At the RPBE//rev-vdW-DF2 level, the reaction Ni(dmap)2* → Ni(CH3N(CH3)CH2C(CH3)O)(dmap)* + H* on Ni/Si-terminated NiSi(111) (dmap: 1-dimethylamino-2-propoxide) (remark: this method puts whole depositions too far uphill) shows a ΔrE for separately adsorbed species of 1.00 eV. At the r²SCAN-D4//ωB97X-D3(BJ) level, the encounter complex in the gas-phase addition reaction of MoOCl₃ with N₂H₄ yielding Mo(NH₂NH)(OH)Cl₃ (spin multiplicity 2) (remark: not checked against measurements) shows a ΔH(298 K) relative to separated reactants of -136.3 kJ/mol. At the HSE06 on r²SCAN geometries level, an O atom (bonded to 2 In and 1 Ga; to 3 In and 1 Ga without the defect; 2.95 Å from the defect) at interstitial H (charge +1; as a hydroxyl; nearest metals Ga at 2.4 Å, Ga at 2.5 Å, In at 2.7 Å, Ga at 2.9 Å and Ga at 3.0 Å) in amorphous 2:3:1 indium-gallium-zinc oxide (remark: such values missed their lab check; a learned potential made the glass) shows a nuclear quadrupole coupling constant C_Q of ¹⁷O of 3.46 MHz. At the HSE06-D3//r²SCAN+rVV10 level, B₂H₆ adsorbed on amine-functionalized monoclinic HfO₂(001) with bridging NH₂ and bridging OH at 3.8 and 3.8 per nm², respectively (molecularly adsorbed at 0.95 per nm²) (remark: not checked against measurements; the surface is metastable, as it has a lower form) shows an adsorption energy, negative when adsorption is favourable of -0.46 eV. According to r²SCAN on HSE06 geometries, aluminum incorporated on the zirconium sublattice next to yttrium incorporated on the hafnium sublattice in HZO (Pc, no. 7) (polar orthorhombic phase, Hf and Zr in alternate (001) planes, charge -1, spin 1/2, about C1 symmetry, nucleus: O with 2 Zr at 2.02 to 2.26 Å and 1 Hf at 2.14 Å, 2.59 Å from the atom with the most spin) (remark: this charge is never the stable one; in a test radical the isotropic part was over 25% off the all-electron value) has an a_iso(¹⁷O) of -18.4 MHz and an electron–nuclear dipolar coupling constant T for ¹⁷O (A∥ = A_iso + 2T) of -15.4 MHz. According to DD-r²SCAN, iron incorporated on the silicon sublattice in 4H-silicon carbide (hexagonal Si site, spin moment 3 μB in charge state +1 and 4 μB in charge state 0) (remark: the spin is unsure; such values missed their lab check) has a free-to-bound emission linewidth at 0 K (electron capture in charge state +1) of 0.37 eV. At the DFT-PBEsol level, the band of the C-C stretch of CH bonded to two C and Hf (the lower in wavenumber of 2 such; 2 modes per cell) at the reacting site after the step O-Hf(C5H5)2Cl* + H2O → O-Hf(C5H5)2(OH)* + HCl (earlier: HfCp2Cl2 binds at O-H and loses Cl as HCl) on OH-terminated α-cristobalite SiO₂(101) with 4.9 single Si-OH groups per nm² (simulation cell of 1.6 nm²) (remark: not checked against measurements; another conformer than in r2SCAN+rVV10; the product may have lower forms; rough, from few k-points) shows an IIR per cell (in-plane, x + y) of 20 km/mol. At the r²SCAN ΔSCF level, an In atom (with a share of the trapped electrons; neighbours O at 2.09, 2.27, 2.30 and 2.61 Å; nearest metal In at 2.80 Å; 1.85 Å from the defect) at an O vacancy (charge 0; the missing O was bonded to 3 In; nearest metals In at 1.9 Å, In at 2.0 Å, In at 2.3 Å, In at 2.5 Å and In at 3.4 Å) in glassy In₂O₃ (remark: not checked against measurements; a learned potential made the glass; it may ionize in a larger cell; includes a lasting rearrangement of the glass) shows a core-electron binding energy shift ΔCEBE of In 3d from the In mean in the defect-free film of -0.06 eV. According to r²SCAN-D4//ωB97X-D3(BJ), the gas-phase dissociative ionization e⁻ + AsMe2(NEtMe) → AsMe(NEtMe)⁺ + CH3 + 2 e⁻ (remark: not checked against measurements) has a thermochemical threshold at 0 K of 8.64 eV. At the PBEsol on HSE06 geometries level, Mg on Ga's site next to a vacancy of P in zinc-blende GaP (F-43m) (charge +1, spin 1/2, about C3v symmetry, nucleus: Ga with 3 P at 2.32 Å, with the most spin, mean of 3 alike) (remark: this charge is never the stable one; the isotropic part lacks core polarization) shows a ⁶⁹Ga isotropic hyperfine coupling of 44.7 MHz and a b(⁶⁹Ga) (axial hf term, A∥ = a + 2b) of 30.1 MHz. At the DFT-r2SCAN level, polar orthorhombic Hf₀.₅Zr₀.₅O₂ with Ce substituting for 6.25% of the cations ((001)-oriented film at +3% biaxial strain, single Hf₁₅Zr₁₅Ce₂O₆₄ special quasirandom structure, lowest unconstrained polarization-switching path found for 32 formula units) (remark: not checked against measurements; the path passes a structure below both polar states; its saddle is one of uniform reversal) shows a ferroelectric switching barrier of 0.6 meV per formula unit. At the RPBE on r²SCAN geometries level, interstitially incorporated La in amorphous Zr₄₁Si₁₁N₄₈ (largest interstitial voids as initial sites, relaxed, arithmetic mean over sites) (remark: not checked against measurements; a learned potential made the glass; an estimate, as the glass settled further at some sites) shows an E_sol (ref. bulk La) of -0.35 eV. According to DFT-PBEsol, a Mg adatom on Mo(211) (remark: the same calculation in r2SCAN+rVV10 missed its lab check on metal adatoms) has an energy of adsorption from the free atom (negative for stable adsorption) of -2.569 eV. At the rev-vdW-DF2 level, N* on Ir(111) with 7.8 pre-adsorbed CO* per nm² (A = 1.03 nm²) (remark: this method missed its lab check on clean surfaces) shows an E_f (vs. NH₃(g), H₂(g)) of 0.88 eV and a ΔΔE_ads vs. clean surface (positive = weaker binding) of 0.39 eV. According to DFT-HSE06, substitutional gold next to substitutional sulfur in silicon (charge 0, spin 1/2, about Cs symmetry, nucleus: Au with 3 Si at 2.35 to 2.38 Å and 1 S at 2.77 Å, part of the defect and with the most spin) has a N↑ − N↓ in the atom's Voronoi cell of 0.206 electrons, a l = 0 projected spin population in the atom's PAW sphere of -0.003 electrons, a spin-up minus spin-down p occupation in the atom's PAW sphere of 0.088 electrons and a Nd↑ − Nd↓ in the atom's PAW sphere of 0.051 electrons. According to B3LYP-D4/C-PCM, the aqueous cleavage of the Ge-O bond of Ge(OH)3-OGe(OH)3 (a cluster model of GeO2) by F⁻ (2 further explicit waters, etchant at 1 mol/L, associative path) (remark: this method missed its lab check) has a free energy rise between the two structures that determine the ωB97M-V barrier (25 °C) of 46.3 kJ/mol.